DFT results

AgCoF3 [P-1]
functional: r²SCAN+U
remark: the magnetic order is undecided
net spin moment: 0.00 μB per atom

ScCuGe [F-43m]
functional: r2SCAN
net spin moment: 0.00 μB per atom

EuO3Se [P21/m, #11]
functional: r2SCAN
remark: the magnetic order is undecided
net spin moment: 1.40 μB per atom

HfS2Te3Zr2 [R-3m, #166]
functional: r2SCAN
net spin moment: 0.00 μB per atom

PtVO4 [I41md]
functional: r2SCAN
net spin moment: 0.00 μB per atom

Ba2O6PoTi [R3m, #160]
functional: HSE06
net spin moment: 0.00 μB per atom

Ti2NbAl [Fm-3m]
functional: PBE
net spin moment: 0.00 μB per atom

NiScSi [P63mc, #186]
functional: r2SCAN
net spin moment: 0.00 μB per atom

BiOSe [C2/m, #12]
functional: r²SCAN+D4
net spin moment: 0.00 μB per atom

Mn5F14 [P-1]
functional: r²SCAN+U
net spin moment: 1.11 μB per atom

CrF6Ni [Fm-3m, #225]
functional: r2SCAN
net spin moment: 0.50 μB per atom

As3Cd2KMn2 [R3m, #160]
functional: r²SCAN+rVV10
net spin moment: 0.00 μB per atom